First-principles data

## Fe2ZnHgSb4 (P-3m1), Zn(Hg)^{0}, 48 atoms/cell
PBEsol results
average displacement of first-nearest-neighbor atoms away from the defect site: -0.085 Å
largest host-atom relaxation distance: 0.101 Å

## TaMoSe4 (P-6m2), Mo(Ta)^{0}, 24 atoms/cell
PBE+D3(BJ) results
average displacement of first-nearest-neighbor atoms away from the defect site: -0.030 Å
largest host-atom relaxation distance: 0.040 Å

## CsRbB2C14 (Cm), V(B)^{0}, 36 atoms/cell
PBEsol results
average displacement of first-nearest-neighbor atoms away from the defect site: -0.057 Å
largest host-atom relaxation distance: 0.255 Å

## KLaO2 (R-3m), V(K)^{0}, 28 atoms/cell
PBEsol results
average displacement of first-nearest-neighbor atoms away from the defect site: 0.121 Å
largest host-atom relaxation distance: 0.129 Å

## chalcopyrite zinc tin phosphide (I-42d), Zn(Sn)^{0}, 32 atoms/cell
PBEsol results
average displacement of first-nearest-neighbor atoms away from the defect site: -0.140 Å
largest host-atom relaxation distance: 0.142 Å

## Y3In2Al2GaN8 (Cm), Y(In)^{0} (site 2 of 2), 32 atoms/cell
PBEsol results
average displacement of first-nearest-neighbor atoms away from the defect site: 0.032 Å
largest host-atom relaxation distance: 0.198 Å

## hausmannite (manganese(II,III) oxide), V(Mn)^{0} (site 2 of 2), 28 atoms/cell
PBEsol results
average displacement of first-nearest-neighbor atoms away from the defect site: 0.190 Å
largest host-atom relaxation distance: 0.425 Å

## Al4TeSe2S (P3m1), V(S)^{0}, 32 atoms/cell
PBE+D3(BJ) results
average displacement of first-nearest-neighbor atoms away from the defect site: -0.210 Å
largest host-atom relaxation distance: 0.210 Å